We ran B3LYP-D4/C-PCM on Si–Si oxidation by HO₂⁻(aq) in silicon modeled as the Si(OH)₂F-SiH₃ cluster (stepwise oxidative pathway, 1 M etchant, 3 added explicit waters) (remark: this method missed its lab check) and found that its ΔG at 25 °C from the lower to the upper of the two points defining the ωB97M-V barrier is 24.0 kJ mol⁻¹.
We ran B3LYP-D4/C-PCM on the aqueous cleavage of the B-N bond of B(OH)2-NHB(NH2)2 (a cluster model of boron nitride) by water (helped by H3PO4) (microsolvated by 3 extra waters, 1 mol/L etchant, associative route) (remark: this method missed its lab check) and found that its ΔG at 25 °C from the lower to the upper of the two points defining the ωB97M-V barrier is 50.3 kJ mol⁻¹.
We ran B3LYP-D4/C-PCM on aqueous Si-N scission with H₃PO₄ as the etching species (Si(NH₂)₃-NHCH₃ cluster for SiCN) (microsolvated by 3 extra waters, 1 mol/L etchant, associative route) (remark: this method missed its lab check; probably overstates the barrier, as another protonated group would leave first; ωB97M-V's Si-N barriers are far below those from measured etch rates) and found that its ΔG at 25 °C from the lower to the upper of the two points defining the ωB97M-V barrier is 58.6 kJ mol⁻¹.
When the reaction of liquid water with GeH(SiH₃)F-H (a cluster model of SiGe) that breaks the Ge-H bond (neat H₂O, associative path, 3 added explicit H₂O) is calculated with B3LYP-D4/C-PCM (remark: this method missed its lab check; ωB97M-V's barriers for Ge and SiGe are far above those from measured etch rates), the ΔG at 25 °C from the lower to the upper of the two points defining the ωB97M-V barrier is 136.8 kJ mol⁻¹.
When the H₃O⁺-assisted cleavage of the Si-Si bond in the silicon model cluster SiH₂(SiH₃)-SiH₃ by HF in water (direct mechanism with no adduct intermediate, 3 additional explicit waters, preformed etchant complex at 1 mol/L) is calculated with B3LYP-D4/C-PCM (remark: this method missed its lab check), the ΔG at 25 °C from the lower to the upper of the two points defining the ωB97M-V barrier is 157.6 kJ mol⁻¹.
When the Si–N bond-breaking reaction between H₃PO₄ and Si(NH₂)₂(OH)-NH₂ (silicon nitride in the cluster approximation) under aqueous conditions (microsolvated by 3 extra waters, 1 mol/L etchant, associative route) is calculated with B3LYP-D4/C-PCM (remark: this method missed its lab check; ωB97M-V's Si-N barriers are far below those from measured etch rates), the ΔG at 25 °C from the lower to the upper of the two points defining the ωB97M-V barrier is 32.9 kJ mol⁻¹.
We ran B3LYP-D4/C-PCM on Si-N hydrolysis in Si(NH₂)₃-NH₂ (SiN cluster model, aqueous, ethylenediamine-assisted) (microsolvated by 3 extra waters, 1 mol/L etchant, associative route) (remark: this method missed its lab check; ωB97M-V's Si-N barriers are far below those from measured etch rates) and found that its ΔG at 25 °C from the lower to the upper of the two points defining the ωB97M-V barrier is 61.7 kJ mol⁻¹.
We ran B3LYP-D4/C-PCM on the reaction in which HF cleaves the Nb–N bond of NbO(OH)₂-NHNbO(OH)₂, a model fragment of an oxidised niobium nitride surface, in an aqueous medium (1 M etchant, 3 more waters treated explicitly, bond from the metal to the incoming group forms first) (remark: this method missed its lab check; the metal has fewer neighbors than in many solids, so may react far more easily than its film; the metal may hold too few waters; ωB97M-V's barriers on metals are below measured ones; forms with a further bridge, which can be much lower, were left out) and found that its ΔG at 25 °C from the lower to the upper of the two points defining the ωB97M-V barrier is 33.7 kJ mol⁻¹.
We ran B3LYP-D4/C-PCM on the aqueous etch step in which HF₂⁻ breaks the Si-O bond of the Hf-silicate cluster Si(OH)₃-OHf(OH)₃ (microsolvated by 3 extra waters, 1 mol/L etchant, associative route) (remark: this method missed its lab check; the metal has fewer neighbors than in many solids, so may react far more easily than its film; the metal may hold too few waters; forms with a further bridge, which can be much lower, were left out) and found that its ΔG at 25 °C from the lower to the upper of the two points defining the ωB97M-V barrier is 67.3 kJ mol⁻¹.
We ran B3LYP-D4/C-PCM on the aqueous cleavage of the Si-N bond of Si(NH2)3-NHSi(OH)3 (a cluster model of silicon nitride) by HF (3 further explicit waters, etchant at 1 mol/L, associative path) (remark: this method missed its lab check; probably overstates the barrier, as another protonated group would leave first; ωB97M-V's Si-N barriers are far below those from measured etch rates) and found that its ΔG at 25 °C from the lower to the upper of the two points defining the ωB97M-V barrier is 36.3 kJ mol⁻¹.
We ran B3LYP-D4/C-PCM on the reaction of the OH⁻ anion with Si(OH)₂F–OSi(OH)₃ (model compound for SiO₂) that cleaves the Si–O linkage in water (microsolvated by 6 extra waters, 1 mol/L etchant, associative route) (remark: this method missed its lab check) and found that its ΔG at 25 °C from the lower to the upper of the two points defining the ωB97M-V barrier is 38.0 kJ mol⁻¹.
We ran B3LYP-D4/C-PCM on the aqueous cleavage of the Si-H bond of Si-H at a corner of a ten-atom cage cut from silicon and capped with H, as on a (111) face (a cluster model of silicon) by HF2⁻ (microsolvated by 3 extra waters, 1 mol/L etchant, associative route) (remark: this method missed its lab check) and found that its ΔG at 25 °C from the lower to the upper of the two points defining the ωB97M-V barrier is 140.8 kJ mol⁻¹.
We ran B3LYP-D4/C-PCM on the aqueous cleavage of the Si-Ge bond of SiH2(GeH3)-GeH3 (a cluster model of SiGe) by acid hydrolysis with H3O⁺ (3 further explicit waters, etchant at 1 mol/L, direct path with no adduct) (remark: this method missed its lab check; probably too high, as the hydronium must stay beside the bond; ωB97M-V's barriers for Ge and SiGe are far above those from measured etch rates) and found that its ΔG at 25 °C from the lower to the upper of the two points defining the ωB97M-V barrier is 178.8 kJ mol⁻¹.
We ran B3LYP-D4/C-PCM on the reaction of the HF₂⁻ anion with SiH₃–GeH₃ (model compound for SiGe) that cleaves the Si–Ge linkage in water (microsolvated by 3 extra waters, 1 mol/L etchant, associative route) (remark: this method missed its lab check; ωB97M-V's barriers for Ge and SiGe are far above those from measured etch rates) and found that its ΔG at 25 °C from the lower to the upper of the two points defining the ωB97M-V barrier is 94.7 kJ mol⁻¹.
We ran B3LYP-D4/C-PCM on the reaction of NH₂OH, via its O atom, with the SiO₂ cluster model SiF₃-OSi(OH)₃ that breaks the Si–O bond in aqueous solution (microsolvated by 3 extra waters, 1 mol/L etchant, associative route) (remark: this method missed its lab check; a lower path may exist) and found that its ΔG at 25 °C from the lower to the upper of the two points defining the ωB97M-V barrier is 51.1 kJ mol⁻¹.
When the aqueous cleavage of the Ge-O bond of GeH(GeH3)2-OH (a cluster model of germanium) by H2O2 (keeping its O-O bond) (microsolvated by 3 extra waters, 1 mol/L etchant, associative route) is calculated with B3LYP-D4/C-PCM (remark: this method missed its lab check), the ΔG at 25 °C from the lower to the upper of the two points defining the ωB97M-V barrier is 94.6 kJ mol⁻¹.
When the aqueous cleavage of the Zr-O bond of Zr(OH)3-OZr(OH)3 (a cluster model of ZrO2) by H3PO4 (3 further explicit waters, etchant at 1 mol/L, a path on which the metal first binds the new group) is calculated with B3LYP-D4/C-PCM (remark: this method missed its lab check; the metal has fewer neighbors than in many solids, so may react far more easily than its film; the metal may hold too few waters; ωB97M-V's barriers on metals are below measured ones; forms with a further bridge, which can be much lower, were left out), the ΔG at 25 °C from the lower to the upper of the two points defining the ωB97M-V barrier is 56.6 kJ mol⁻¹.
We ran B3LYP-D4/C-PCM on the aqueous cleavage of the Si-Si bond of SiH2-SiH2 in the ring SiH2(SiH2)3 (a cluster model of amorphous silicon) by F⁻ (microsolvated by 3 extra waters, 1 mol/L etchant, associative route) (remark: this method missed its lab check) and found that its ΔG at 25 °C from the lower to the upper of the two points defining the ωB97M-V barrier is 61.9 kJ mol⁻¹.
We ran B3LYP-D4/C-PCM on hydrolysis of the Ge–O bond in the GeO₂ cluster model GeCl₃-OGeH₃ by H2O in aqueous solution (neat H₂O, associative path, 3 added explicit H₂O) (remark: this method missed its lab check; the vibrations don't confirm a saddle) and found that its ΔG at 25 °C from the lower to the upper of the two points defining the ωB97M-V barrier is 43.4 kJ mol⁻¹.
When Ge-Ge bond cleavage by F⁻ in the germanium cluster model GeH(GeH₃)₂-GeH₃ in water (3 additional explicit water molecules, 1 M etchant, direct pathway without adduct formation) is calculated with B3LYP-D4/C-PCM (remark: this method missed its lab check; ωB97M-V's barriers for Ge and SiGe are far above those from measured etch rates), the ΔG at 25 °C from the lower to the upper of the two points defining the ωB97M-V barrier is 167.0 kJ mol⁻¹.
When the reaction of aqueous HF plus H₃O⁺ that breaks the Hf–N bond in a Hf(OH)₃-NH₂ cluster representing the oxidized surface of hafnium nitride (3 more waters included explicitly, 1 mol dm⁻³ etchant with its components already associated, metal first takes up the new ligand) is calculated with B3LYP-D4/C-PCM (remark: this method missed its lab check; the metal has fewer neighbors than in many solids, so may react far more easily than its film; the metal may hold too few waters; ωB97M-V's barriers on metals are below measured ones), the ΔG at 25 °C from the lower to the upper of the two points defining the ωB97M-V barrier is 50.0 kJ mol⁻¹.
We ran B3LYP-D4/C-PCM on F⁻-induced Ge–Si bond scission in the SiGe model cluster Ge(SiH₃)₂(OH)-SiH₃ in water (microsolvated by 3 extra waters, 1 mol/L etchant, associative route) (remark: this method missed its lab check; ωB97M-V's barriers for Ge and SiGe are far above those from measured etch rates) and found that its ΔG at 25 °C from the lower to the upper of the two points defining the ωB97M-V barrier is 146.8 kJ mol⁻¹.
We ran B3LYP-D4/C-PCM on acid hydrolysis of the Si–N bond of SiF₂-NH in the SiF₂NH(SiH₂NH)₂ ring (silicon nitride cluster model) with H₃O⁺ in aqueous solution (microsolvated by 3 extra waters, 1 mol/L etchant, associative route) (remark: this method missed its lab check; ωB97M-V's Si-N barriers are far below those from measured etch rates) and found that its ΔG at 25 °C from the lower to the upper of the two points defining the ωB97M-V barrier is 65.3 kJ mol⁻¹.
When aqueous Si-Ge scission with HF as the etching species (Si(SiH₃)₂(OH)-GeH₃ cluster for SiGe) (microsolvated by 3 extra waters, 1 mol/L etchant, associative route) is calculated with B3LYP-D4/C-PCM (remark: this method missed its lab check; ωB97M-V's barriers for Ge and SiGe are far above those from measured etch rates), the ΔG at 25 °C from the lower to the upper of the two points defining the ωB97M-V barrier is 87.8 kJ mol⁻¹.